Computed values

- amorphous Ga-Zn oxide (Ga:Zn = 1:2), Zn atom (with a share of the trapped electrons; neighbours O at 1.96, 2.03 and 2.06 Å; nearest metal Zn at 2.40 Å; 1.92 Å from the defect) at an O vacancy holding one H (charge -1; as H on metal; the missing O was bonded to 1 Ga and 3 Zn; nearest metals Zn at 1.8 Å, Zn at 1.9 Å, Zn at 1.9 Å, Ga at 2.3 Å and Zn at 3.2 Å): HSE06 ΔSCF on r²SCAN geometries (remark: not checked against measurements; a learned potential made the glass; metals trap two of the electrons, and in HSE06 such forms are almost never as stable as charge +1; without the cell's charged background, about 0.2 eV higher per unit of positive charge) Zn 2p core-level shift (CLS) from the mean Zn binding energy in the pristine film -0.27 eV